DFT results

Q: What does DFT (r2SCAN) give for diffusion of the substitutional Mn–Al-vacancy pair along the Σ3 (111)[11̄0] STGB of CsCl-type RhAl (remark: not checked against measurements)?
A: The migration barrier along [11̄0] is 2.40 eV, the migration barrier along [112̄] is 2.40 eV, the excess migration barrier over bulk for the easiest direction is -0.32 eV and the migration barrier in the easiest direction minus the bulk's, plus the segregation energy is -1.08 eV.

Q: What does DFT (r2SCAN) give for Au migration by the vacancy mechanism in ScAl in Pm-3m (on Sc's site, paired with a vacancy of Sc) (remark: not checked against measurements; the whole cell distorts, so it may depend on the cell's size; an upper bound; activation energies built on it missed their lab check)?
A: The Em (3D) is 1.27 eV and the highest transition-state energy among the impurity hops, referenced to the ground-state impurity–vacancy complex is 0.83 eV.

Task: estimate the optB86b-vdW on r2SCAN geometries result for vacancy-mediated Ag diffusion in NbN (niobium mononitride) in P6̄m2, hexagonal (substituting for Nb, as a complex with a vacant Nb site) (remark: not checked against measurements; activation energies built on it missed their lab check).
Answer: Em in the (001) plane 2.54 eV, upper bound on the migration barrier for three-dimensional diffusion 3.68 eV and highest transition-state energy among the impurity hops, referenced to the ground-state impurity–vacancy complex 1.46 eV

Q: What does DFT (PBEsol) give for diffusion of the substitutional Zn–Ni-vacancy pair along the Σ3 (111)[11̄0] STGB of CsCl-type NiAl (remark: not checked against measurements; a lower path may exist)?
A: The migration barrier along [11̄0] is 2.52 eV, the migration barrier along [112̄] is 2.52 eV, the excess migration barrier over bulk for the easiest direction is -0.15 eV and the migration barrier in the easiest direction minus the bulk's, plus the segregation energy is -0.83 eV.

Q: What does optB86b-vdW on r2SCAN geometries give for migration of the Mg interstitial in V₂N (divanadium nitride) in P3̄1m, trigonal (remark: not checked against measurements)?
A: The Em (3D) is 0.95 eV, the highest saddle-point energy along the Mg diffusion path relative to bulk Mg is 7.41 eV, the true interstitial energy above the ground-state configuration on a host lattice site is 0.21 eV and the activation energy for migration as a true interstitial, with no stop on a host atom's site is 0.74 eV.

Q: What does DFT (r2SCAN) give for vacancy-mediated Fe diffusion in Al (aluminum) in Fm3̄m, cubic (substituting for Al, as a complex with a vacant Al site) (remark: not checked against measurements)?
A: The Em (3D) is 1.32 eV, the highest transition-state energy among the impurity hops, referenced to the ground-state impurity–vacancy complex is 1.32 eV and the Eb(solute–vacancy), with Eb > 0 for attraction is 0.00 eV.

Task: estimate the DFT (r2SCAN) result for vacancy-mediated Fe diffusion in Ta₂AlC in P6₃/mmc, hexagonal (substituting for Al, as a complex with a vacant Al site) (remark: not checked against measurements; activation energies built on it missed their lab check).
Answer: Em in the (001) plane 0.81 eV and highest transition-state energy among the impurity hops, referenced to the ground-state impurity–vacancy complex 0.81 eV

Q: What does PBEsol on r2SCAN geometries give for vacancy-mediated Na diffusion in V₂AlC (vanadium aluminum carbide) in P6₃/mmc, hexagonal (substituting for Al, as a complex with a vacant Al site) (remark: not checked against measurements; activation energies built on it missed their lab check)?
A: The Em in the (001) plane is 0.80 eV and the highest transition-state energy among the impurity hops, referenced to the ground-state impurity–vacancy complex is 0.45 eV.